Compound & Symmetry & Case & Functional & Result \\
\hline
kosmochlor (NaCrSi₂O₆) & - & double counting: following, kelvin: 600 & PBEsol+DMFT at 600 K, paramagnetic & largest dynamically screened local magnetic moment along a single axis in the paramagnetic phase (DMFT) 2.9 Bohr magnetons; largest single-axis instantaneous local moment from dynamical mean-field theory 3.07 Bohr magnetons \\
monoclinic Cl6 Mg1 Mn2 & No. 12 & double counting: following, kelvin: 600 & PBEsol+DMFT at 600 K, paramagnetic & largest dynamically screened local magnetic moment along a single axis in the paramagnetic phase (DMFT) 4.9 Bohr magnetons; largest single-axis instantaneous local moment from dynamical mean-field theory 4.87 Bohr magnetons \\
LiMnRuBr6 & R3 & - & PBEsol+DMFT at 600 K, paramagnetic & largest dynamically screened local magnetic moment along a single axis in the paramagnetic phase (DMFT) 4.8 Bohr magnetons; paramagnetic DFT+DMFT gap 0.5 eV \\
tolbachite (copper dichloride) & - & double counting: fixed, kelvin: 600 & PBEsol+DMFT at 600 K with a fixed double counting, paramagnetic & largest dynamically screened local magnetic moment along a single axis in the paramagnetic phase (DMFT) 0.5 Bohr magnetons; largest single-axis instantaneous local moment from dynamical mean-field theory 0.74 Bohr magnetons \\
trigonal Br6 Ni2 Pd1 & No. 162 & double counting: following, kelvin: 600 & PBEsol+DMFT at 600 K, paramagnetic & largest dynamically screened local magnetic moment along a single axis in the paramagnetic phase (DMFT) 1.9 Bohr magnetons; largest single-axis instantaneous local moment from dynamical mean-field theory 1.90 Bohr magnetons \\
rhombohedral Al1 Cl6 Cr1 & No. 146 & u: 5.2, double counting: following, kelvin: 600 & PBEsol+DMFT at 600 K with U = 5.2 eV and no U on the anions, paramagnetic & largest dynamically screened local magnetic moment along a single axis in the paramagnetic phase (DMFT) 3.0 Bohr magnetons; largest single-axis instantaneous local moment from dynamical mean-field theory 3.21 Bohr magnetons \\
rhombohedral Cl6 Li1 Mo1 Rb2 & No. 166 & - & PBEsol+DMFT at 600 K, paramagnetic & largest dynamically screened local magnetic moment along a single axis in the paramagnetic phase (DMFT) 2.8 Bohr magnetons; paramagnetic DFT+DMFT gap 1.8 eV \\
monoclinic Cl6 Cr1 Cs2 Mg1 & No. 12 & double counting: following, kelvin: 600 & PBEsol+DMFT at 600 K, paramagnetic & largest dynamically screened local magnetic moment along a single axis in the paramagnetic phase (DMFT) 3.9 Bohr magnetons \\
RbMnCl3 & Pm-3m & - & PBEsol+DMFT at 600 K, paramagnetic & largest dynamically screened local magnetic moment along a single axis in the paramagnetic phase (DMFT) 4.9 Bohr magnetons; paramagnetic DFT+DMFT gap 4.2 eV \\
hexagonal cesium trichlorocobaltate(II) & No. 194 & double counting: following, kelvin: 600 & PBEsol+DMFT at 600 K, paramagnetic & largest dynamically screened local magnetic moment along a single axis in the paramagnetic phase (DMFT) 2.9 Bohr magnetons; largest single-axis instantaneous local moment from dynamical mean-field theory 2.89 Bohr magnetons \\
monoclinic lithium nickel dioxide & No. 14 & u: 8.8, double counting: following, kelvin: 600 & PBEsol+DMFT at 600 K with U = 8.8 eV, paramagnetic & largest dynamically screened local magnetic moment along a single axis in the paramagnetic phase (DMFT) 1.0 Bohr magnetons; largest single-axis instantaneous local moment from dynamical mean-field theory 1.35 Bohr magnetons \\
tetragonal Ir1 Ni1 O6 Sr2 & No. 87 & double counting: following, kelvin: 600 & PBEsol+DMFT at 600 K, paramagnetic & largest dynamically screened local magnetic moment along a single axis in the paramagnetic phase (DMFT) 1.8 Bohr magnetons; largest single-axis instantaneous local moment from dynamical mean-field theory 1.83 Bohr magnetons \\
CoVCl6 & C2 & double counting: fixed, kelvin: 600 & PBEsol+DMFT at 600 K with a fixed double counting, paramagnetic & largest dynamically screened local magnetic moment along a single axis in the paramagnetic phase (DMFT) 2.6 Bohr magnetons; largest single-axis instantaneous local moment from dynamical mean-field theory 2.68 Bohr magnetons \\
rhombohedral Al1 B2 Cr1 O6 & No. 148 & double counting: following, kelvin: 600 & PBEsol+DMFT at 600 K, paramagnetic & largest dynamically screened local magnetic moment along a single axis in the paramagnetic phase (DMFT) 3.0 Bohr magnetons; largest single-axis instantaneous local moment from dynamical mean-field theory 3.11 Bohr magnetons \\
tetragonal Ba2 Cl2 Cu1 O2 & No. 139 & double counting: following, kelvin: 600 & PBEsol+DMFT at 600 K, paramagnetic & largest dynamically screened local magnetic moment along a single axis in the paramagnetic phase (DMFT) 0.8 Bohr magnetons; largest single-axis instantaneous local moment from dynamical mean-field theory 0.92 Bohr magnetons \\
rhombohedral Cr1 O6 Y3 & No. 146 & double counting: following, kelvin: 600 & PBEsol+DMFT at 600 K, paramagnetic & largest dynamically screened local magnetic moment along a single axis in the paramagnetic phase (DMFT) 2.9 Bohr magnetons; largest single-axis instantaneous local moment from dynamical mean-field theory 3.08 Bohr magnetons \\
BeCrCl4 & I4/mcm & double counting: following, kelvin: 600 & PBEsol+DMFT at 600 K, paramagnetic & largest dynamically screened local magnetic moment along a single axis in the paramagnetic phase (DMFT) 4.0 Bohr magnetons; largest single-axis instantaneous local moment from dynamical mean-field theory 4.04 Bohr magnetons \\
orthorhombic Ba2 Co4 La2 O11 & No. 65 & double counting: fixed, kelvin: 600 & PBEsol+DMFT at 600 K with a fixed double counting, paramagnetic & largest dynamically screened local magnetic moment along a single axis in the paramagnetic phase (DMFT) 2.2 Bohr magnetons; largest single-axis instantaneous local moment from dynamical mean-field theory 2.41 Bohr magnetons \\
rhombohedral Al3 Cr1 O6 & No. 146 & double counting: following, kelvin: 1200 & PBEsol+DMFT at 1200 K, paramagnetic & largest dynamically screened local magnetic moment along a single axis in the paramagnetic phase (DMFT) 2.9 Bohr magnetons; largest single-axis instantaneous local moment from dynamical mean-field theory 3.08 Bohr magnetons \\
monoclinic B2 Cr1 O4 & No. 14 & double counting: following, kelvin: 600 & PBEsol+DMFT at 600 K, paramagnetic & largest dynamically screened local magnetic moment along a single axis in the paramagnetic phase (DMFT) 3.9 Bohr magnetons; largest single-axis instantaneous local moment from dynamical mean-field theory 3.98 Bohr magnetons \\
orthorhombic Ni1 Te3 Th1 & No. 63 & double counting: fixed, kelvin: 600 & PBEsol+DMFT at 600 K with a fixed double counting, paramagnetic & largest dynamically screened local magnetic moment along a single axis in the paramagnetic phase (DMFT) 0.3 Bohr magnetons; largest single-axis instantaneous local moment from dynamical mean-field theory 1.02 Bohr magnetons \\
tetragonal Fe1 Mo2 O4 & No. 141 & double counting: fixed, kelvin: 600 & PBEsol+DMFT at 600 K with a fixed double counting, paramagnetic & largest dynamically screened local magnetic moment along a single axis in the paramagnetic phase (DMFT) 3.7 Bohr magnetons; largest single-axis instantaneous local moment from dynamical mean-field theory 3.78 Bohr magnetons \\
rhombohedral Mn1 O3 V1 & No. 148 & double counting: following, kelvin: 600 & PBEsol+DMFT at 600 K, paramagnetic & largest dynamically screened local magnetic moment along a single axis in the paramagnetic phase (DMFT) 4.8 Bohr magnetons; largest single-axis instantaneous local moment from dynamical mean-field theory 4.78 Bohr magnetons \\
rhombohedral Co2 Cs2 O5 & No. 166 & j: 1.25, double counting: fixed, kelvin: 600 & PBEsol+DMFT at 600 K with J = 1.25 eV and a fixed double counting, paramagnetic & largest dynamically screened local magnetic moment along a single axis in the paramagnetic phase (DMFT) 2.4 Bohr magnetons; largest single-axis instantaneous local moment from dynamical mean-field theory 2.68 Bohr magnetons \\
triclinic Cu2 Ni3 S6 Sn1 & No. 1 & double counting: fixed, kelvin: 600 & PBEsol+DMFT at 600 K with a fixed double counting, paramagnetic & largest dynamically screened local magnetic moment along a single axis in the paramagnetic phase (DMFT) 0.4 Bohr magnetons; largest single-axis instantaneous local moment from dynamical mean-field theory 1.12 Bohr magnetons \\
monoclinic F5 Mn1 Na1 & No. 12 & double counting: following, kelvin: 600 & PBEsol+DMFT at 600 K, paramagnetic & largest dynamically screened local magnetic moment along a single axis in the paramagnetic phase (DMFT) 2.9 Bohr magnetons; largest single-axis instantaneous local moment from dynamical mean-field theory 3.09 Bohr magnetons \\
tetragonal Be1 Co1 O4 Si1 & No. 82 & double counting: following, kelvin: 600 & PBEsol+DMFT at 600 K, paramagnetic & largest dynamically screened local magnetic moment along a single axis in the paramagnetic phase (DMFT) 2.9 Bohr magnetons; largest single-axis instantaneous local moment from dynamical mean-field theory 2.91 Bohr magnetons \\
VBr3 & P-31m & double counting: following, kelvin: 600 & PBEsol+DMFT at 600 K, paramagnetic & largest dynamically screened local magnetic moment along a single axis in the paramagnetic phase (DMFT) 2.1 Bohr magnetons \\
CdI2-type VCl2 & P-3m1 & double counting: following, kelvin: 600 & PBEsol+DMFT at 600 K, paramagnetic & largest dynamically screened local magnetic moment along a single axis in the paramagnetic phase (DMFT) 3.0 Bohr magnetons; largest single-axis instantaneous local moment from dynamical mean-field theory 3.05 Bohr magnetons \\
monoclinic iron dichloride & No. 12 & double counting: following, kelvin: 600 & PBEsol+DMFT at 600 K, paramagnetic & largest dynamically screened local magnetic moment along a single axis in the paramagnetic phase (DMFT) 3.9 Bohr magnetons; largest single-axis instantaneous local moment from dynamical mean-field theory 3.89 Bohr magnetons \\
La2NiCoO6 & R-3 & double counting: fixed, kelvin: 600 & PBEsol+DMFT at 600 K with a fixed double counting, paramagnetic & largest dynamically screened local magnetic moment along a single axis in the paramagnetic phase (DMFT) 1.6 Bohr magnetons; largest single-axis instantaneous local moment from dynamical mean-field theory 1.73 Bohr magnetons \\
monoclinic Ba2 Co1 Mn1 O6 & No. 12 & double counting: following, kelvin: 600 & PBEsol+DMFT at 600 K, paramagnetic & largest dynamically screened local magnetic moment along a single axis in the paramagnetic phase (DMFT) 2.9 Bohr magnetons; largest single-axis instantaneous local moment from dynamical mean-field theory 3.09 Bohr magnetons \\